{"formula": "In₅Ga₃Te₂Se₆", "sg": "P1", "case": "substitutional Bi impurity at the Se site (site 3 of 6), sublattice concentration 1/12", "xc": "rVV10", "remark": "doubtful", "net μ_spin per cell [Bohr magnetons]": 0.183, "maximum site-projected spin moment [Bohr magnetons]": 0.033}
{"formula": "ZnSnBi₂ (110) surface", "sg": "I4̄2d", "case": "6.9 Å thick layer", "xc": "DFT-HSE06", "remark": "doubtful", "theoretical smallest valence-to-conduction band gap at the same k-point [eV]": 0.600}
{"formula": "Cd₅ZnS₅Te", "sg": "P3m1", "case": "substitutional Tl impurity at the Cd site (site 3 of 5), sublattice concentration 1/20", "xc": "DFT-HSE06", "remark": "doubtful: it includes the strain energy of another functional's geometry", "substitution energy [eV]": 1.82}
{"formula": "Sc₃Cu₇Zn₂", "sg": "C2/m", "case": "neutral Cu vacancy (7-fold site), 36-atom simulation cell, with respect to the elemental phases", "xc": "DFT-PBEsol", "E_f [eV]": 1.42}
{"formula": "Sc₅In₄Ga", "sg": "P4/mmm", "case": "neutral Sc on the Ga site, calculated in a cell of 40 atoms", "xc": "r²SCAN+SOC", "density of states within about 0.4 eV of the Fermi energy [states/eV per atom]": 0.847}
{"formula": "Ba2MgSn6", "sg": "P-3m1", "case": "(11-20) surface, 13.9 Å film", "xc": "r²SCAN+D3(BJ)-ATM", "vacuum work function [eV]": 3.89}
{"formula": "Y4CTe2", "sg": "C2/m", "xc": "PET-OMAD-S (machine-learned potential)", "bulk elastic modulus [GPa]": 67}
{"formula": "Y₂In₄O₉", "sg": "Cm", "xc": "DFT-PBEsol", "electron effective mass [m0]": 0.23}